DFT results

| Formula | Symmetry | System | Functional | Result |
|---|---|---|---|---|
| chalcopyrite CuInSe2 | I-42d | +0.5% biaxial strain in the (110) plane | PET-OMAD-S (machine-learned potential) | strain energy 0.364 meV per atom; average in-plane normal stress (+ tensile, − compressive) 0.481 GPa |
| CoRh | P4/mmm | - | RPBE | net magnetic moment μ 0.94 μ_B/atom |